First-principles data

| Crystal | Space group | Functional | Magnetic moment [μB/atom] |
|---|---|---|---|
| CaCd2ZnS4 | Pc | r2SCAN | 0.00 |